First-principles data

At the PET-OMat-S (machine-learned potential) level, tetragonal Re3 Si4 (I4/mmm) shows an elastic constant C44 of 75.59 GPa, a Poisson's ratio (Hill average) of 0.301, a longitudinal speed of sound in a polycrystal of 5.750 km/s, a transverse speed of sound in a polycrystal of 3.068 km/s and an elastic Debye temperature of 430.5 K.
According to WC, cubic Pb1 Sr2 (Fm-3m) has an elastic constant C44 of 12.84 GPa, a Poisson's ratio (Hill average) of 0.245, a longitudinal speed of sound in a polycrystal of 3.026 km/s, a transverse speed of sound in a polycrystal of 1.758 km/s and an elastic Debye temperature of 166.5 K.
At the PET-OMat-S (machine-learned potential) level, trigonal As5 Ga5 In1 Sb1 (P3m1) shows an elastic constant C44 of 27.03 GPa, a Poisson's ratio (Hill average) of 0.252, a Vickers hardness (empirical estimate) of 4.791 GPa, a longitudinal speed of sound in a polycrystal of 4.313 km/s, a transverse speed of sound in a polycrystal of 2.484 km/s and an elastic Debye temperature of 277.8 K.
According to SevenNet-0 (machine-learned potential), tetragonal As1 Ba1 Bi1 Mn2 (I4mm) (remark: not the ground state) has an elastic constant C44 of 16.50 GPa, a Poisson's ratio (Hill average) of 0.307, a longitudinal speed of sound in a polycrystal of 3.020 km/s, a transverse speed of sound in a polycrystal of 1.592 km/s and an elastic Debye temperature of 184.4 K.
According to SevenNet-0 (machine-learned potential), hexagonal Ba1 Cd1 O1 Se1 (P6_3mc) has an elastic constant C44 of 17.55 GPa, a Poisson's ratio (Hill average) of 0.337, a longitudinal speed of sound in a polycrystal of 3.637 km/s, a transverse speed of sound in a polycrystal of 1.802 km/s and an elastic Debye temperature of 201.9 K.
According to PET-MAD-S 1.6 (machine-learned potential), CuInSiSe4 (I-4) has an elastic constant C44 of 31.91 GPa, a Poisson's ratio (Hill average) of 0.273, a longitudinal speed of sound in a polycrystal of 3.662 km/s, a transverse speed of sound in a polycrystal of 2.045 km/s and an elastic Debye temperature of 231.1 K.
According to PET-OMAD-S+D3(BJ) (machine-learned potential), trigonal Hg2 Mg1 S6 Zn3 (P3m1) has an elastic constant C44 of 16.98 GPa, a Poisson's ratio (Hill average) of 0.365, a longitudinal speed of sound in a polycrystal of 4.271 km/s, a transverse speed of sound in a polycrystal of 1.966 km/s and an elastic Debye temperature of 239.0 K.
At the PET-OMAD-S (machine-learned potential) level, hexagonal Ir1 K1 O2 (P6_3/mmc) shows an elastic constant C44 of 47.86 GPa, a Poisson's ratio (Hill average) of 0.270, a longitudinal speed of sound in a polycrystal of 5.070 km/s, a transverse speed of sound in a polycrystal of 2.845 km/s and an elastic Debye temperature of 404.4 K.
At the MACE-MPA-0 (machine-learned potential) level, tetragonal Ca1 Cu2 Mg2 (I4/mmm) shows an elastic constant C44 of 21.20 GPa, a Poisson's ratio (Hill average) of 0.331, a longitudinal speed of sound in a polycrystal of 4.342 km/s, a transverse speed of sound in a polycrystal of 2.181 km/s and an elastic Debye temperature of 264.1 K.
At the PET-MAD-S 1.6 (machine-learned potential) level, hexagonal Cu2 Ga2 Sc1 Zr1 (P-6m2) shows an elastic constant C44 of 67.20 GPa, a Poisson's ratio (Hill average) of 0.274, a longitudinal speed of sound in a polycrystal of 5.163 km/s, a transverse speed of sound in a polycrystal of 2.880 km/s and an elastic Debye temperature of 373.8 K.
At the optPBE-vdW level, trigonal As1 In6 N1 P4 (P3m1) shows an elastic constant C44 of 24.57 GPa, a Poisson's ratio (Hill average) of 0.301, a Vickers hardness (empirical estimate) of 4.068 GPa, a longitudinal speed of sound in a polycrystal of 4.393 km/s, a transverse speed of sound in a polycrystal of 2.345 km/s and an elastic Debye temperature of 265.1 K.
According to PET-OMat-S+D3(BJ) (machine-learned potential), Al2Ga4As3Sb3 (P3m1) has an elastic constant C44 of 28.51 GPa, a Poisson's ratio (Hill average) of 0.267, a Vickers hardness (empirical estimate) of 4.878 GPa, a longitudinal speed of sound in a polycrystal of 4.527 km/s, a transverse speed of sound in a polycrystal of 2.552 km/s and an elastic Debye temperature of 286.2 K.
According to PET-OMat-S (machine-learned potential), BeCu2SiTe4 (I-4) has an elastic constant C44 of 38.91 GPa, a Poisson's ratio (Hill average) of 0.271, a longitudinal speed of sound in a polycrystal of 4.090 km/s, a transverse speed of sound in a polycrystal of 2.293 km/s and an elastic Debye temperature of 258.3 K.
According to PET-OMat-S (machine-learned potential), Sr2CdP2 (P3m1) has an elastic constant C44 of 22.67 GPa, a Poisson's ratio (Hill average) of 0.240, a longitudinal speed of sound in a polycrystal of 3.941 km/s, a transverse speed of sound in a polycrystal of 2.304 km/s and an elastic Debye temperature of 247.5 K.
According to PET-OMAD-S (machine-learned potential), rhombohedral I6 K2 Lu1 Tl1 (R3) has an elastic constant C44 of 6.62 GPa, a Poisson's ratio (Hill average) of 0.363, a longitudinal speed of sound in a polycrystal of 1.981 km/s, a transverse speed of sound in a polycrystal of 0.919 km/s and an elastic Debye temperature of 87.03 K.
At the MACE-MPA-0 (machine-learned potential) level, tetragonal Cu1 Ga2 La1 Mg1 (I-4m2) shows an elastic constant C44 of 41.06 GPa, a Poisson's ratio (Hill average) of 0.280, a longitudinal speed of sound in a polycrystal of 4.162 km/s, a transverse speed of sound in a polycrystal of 2.299 km/s and an elastic Debye temperature of 276.8 K.